First-principles data

Formula	Symmetry	Case	Method	Remark	ΔE$_{sub}$ [eV]
Sr$_{3}$ScTa$_{2}$O$_{9}$	P-3m1, no. 164	K replacing Sr ($\mathrm{K_{Sr}}$) (site 2 of 2), 1 in 6	DFT-PBEsol	-	0.78
Nb2Cr3Fe	R-3m	W substituting for Nb, 1 in 8	DFT-PBEsol	-	0.30
ZrSiP2	P1	As substituting for P (next to 1 Si), 1 in 14	r2SCAN+SOC	doubtful: it includes the strain energy of another functional's geometry	0.38
Hf$_{2}$Zr$_{2}$S$_{3}$Se$_{5}$	P1, no. 1	As replacing Se ($\mathrm{As_{Se}}$) (site 4 of 5), 1 in 10	HSE06+D3(BJ)	doubtful: it includes the strain energy of another functional's geometry	2.43
Ba$_{2}$Mg$_{6}$Ga$_{3}$	P31m, no. 157	Pb replacing Ga ($\mathrm{Pb_{Ga}}$), 1 in 9	PET-OMat-S (machine-learned potential)	-	-0.27
scandium(III) sulfide	Fddd, no. 70	Nb replacing Sc ($\mathrm{Nb_{Sc}}$) (site 1 of 2), 1 in 16	DFT-r2SCAN	-	3.03
In$_{6}$GaP$_{4}$As$_{3}$	Cm, no. 8	Sn replacing As ($\mathrm{Sn_{As}}$) (next to 4 In), 1 in 9	DFT-PBEsol	-	1.37
Nb5AlSn2	C2/c	Zr substituting for Nb (15-fold site), 1 in 20	DFT-r2SCAN	-	-0.45
In$_{3}$Al$_{5}$PAs$_{7}$	Cm, no. 8	Ge replacing Al ($\mathrm{Ge_{Al}}$) (site 2 of 5), 1 in 15	DFT-HSE06	doubtful: it includes the strain energy of another functional's geometry	2.05
MgBi$_{2}$Te$_{4}$	-	Zr replacing Bi ($\mathrm{Zr_{Bi}}$) in a sheet, 1 in 8	r2SCAN+rVV10	doubtful: it includes the strain energy of another functional's geometry	-1.27
TaNb$_{4}$VC$_{3}$	P3m1, no. 156	N replacing C ($\mathrm{N_{C}}$) (next to 3 Nb and 3 V), 1 in 12	DFT-HSE06	-	-1.08
Ag$_{7}$In	Fm-3m, no. 225	Al replacing In ($\mathrm{Al_{In}}$), 1 in 4	BEEF-vdW	doubtful: it includes the strain energy of another functional's geometry	0.00